Computed values

- anosovite-type tantalum(V) nitride: PBEsol bulk modulus B 255 GPa
- monoclinic TaSbO4F2 [C2, monoclinic]: r2SCAN bulk modulus B 49 GPa